Calculated properties

Task: estimate the PET-MAD-S 1.6 (machine-learned potential) result for AgGaPdTi (space group No. 216).
Answer: lowest optical phonon frequency at Γ (imaginary shown as negative) 131.8 cm-1

Q: What does PBE give for KO2Tl (space group No. 166)?
A: The atomic volume is 16.4 Å³/atom.

Task: estimate the PBEsol result for an atomically thin sheet of In2SSe (in-plane strain: +2.4%, biaxial).
Answer: E_strain 8.400 meV atom⁻¹ and mean in-plane stress (σ_xx + σ_yy)/2 (negative in compression) 1.634 N/m

Task: estimate the r²SCAN result for Hf3MoN6Nb2 (space group No. 164).
Answer: E_form -1.46 eV per atom

Task: estimate the PBE result for L10 PtZn (space group No. 123) (-1.2% (001) biaxial strain).
Answer: lattice strain Δd/d_0 of the (001) planes 1.833 %

Task: estimate the HSE06@PBE result for BiLi6Sb (space group No. 166).
Answer: theoretical band-gap energy 0.98 eV

Q: What does LDA give for TaWCN (space group Pmm2)?
A: The mean density of states in a window of roughly ±0.2 eV centred on E_F is 0.087 states/eV per atom.

Task: estimate the LDA result for AgBGe (space group No. 194) (remark: without LO-TO splitting).
Answer: ω_max(Γ) 696 cm-1